Calculated properties

Within r2SCAN+rVV10, a slab model of the orthorhombic Pca21 Hf0.5Zr0.5O2 (010) surface (free-standing, 4 cation layers) (polar axis c, Hf and Zr in alternate planes, in-plane lattice relaxed, with areas as cut, bare) (remark: not checked against measurements) is found to have an effective CN in cation plane 1, numbered from the surface inward and averaged over both faces of 5.4 and an effective CN in cation plane 2, numbered from the surface inward and averaged over both faces of 6.8. Within r2SCAN+rVV10, a free-standing (111) slab of nonpolar orthorhombic (Pbcn) HfO2 with 5 cation layers (reference cell for hkl: 4.9 × 5.7 × 5.2 Å, adsorbate loading per face: 1 HF per 48 Å²) (remark: not checked against measurements) is found to have an effective CN in cation plane 1, numbered from the surface inward and averaged over both faces of 5.2, an effective CN in cation plane 2, numbered from the surface inward and averaged over both faces of 5.9 and an effective CN in cation plane 3, numbered from the surface inward and averaged over both faces of 5.9. Within r2SCAN+rVV10, an isolated slab with 8 metal-atom layers built from bulk P42/nmc ZrO2 in the (112) orientation (reference cell for hkl: 3.6 × 3.6 × 5.2 Å, adsorbate loading per face: 5 H2O per 37 Å²) (remark: not checked against measurements; it may have no barrier to the lower form; only metastable) is found to have an effective CN in cation plane 1, numbered from the surface inward and averaged over both faces of 6.5, an effective CN in cation plane 2, numbered from the surface inward and averaged over both faces of 6.2, an effective CN in cation plane 3, numbered from the surface inward and averaged over both faces of 6.2 and an effective CN in cation plane 4, numbered from the surface inward and averaged over both faces of 6.5.